Computed values

| Compound | Symmetry | Method | Remark | Result |
|---|---|---|---|---|
| Co8N | Fm-3m, cubic | r2SCAN | - | maximum on-site magnetic moment 2.12 Bohr magnetons; saturation magnetization 1.70 T; abs((N_↑ − N_↓)/(N_↑ + N_↓)) at EF 68 %; FM stabilisation energy against the most favourable competing order 63 meV per magnetic atom |
| thorium sesquisulfide | Pnma, orthorhombic | r2SCAN | the magnetic order is undecided | maximum on-site magnetic moment 0.06 Bohr magnetons; saturation magnetization 0.03 T; abs((N_↑ − N_↓)/(N_↑ + N_↓)) at EF 22 %; FM stabilisation energy against the most favourable competing order 2 meV per magnetic atom |
| Mn2VO3(PO4) | Cm, monoclinic | r2SCAN+U | - | maximum on-site magnetic moment 4.13 Bohr magnetons; saturation magnetization 0.88 T; FM stabilisation energy against the most favourable competing order 2 meV per magnetic atom |
| Sc16MnCu32Ga15 | Im-3m, cubic | r2SCAN | - | maximum on-site magnetic moment 4.00 Bohr magnetons; saturation magnetization 0.00 T; abs((N_↑ − N_↓)/(N_↑ + N_↓)) at EF 0.00 %; FM stabilisation energy against the most favourable competing order -4 meV per magnetic atom |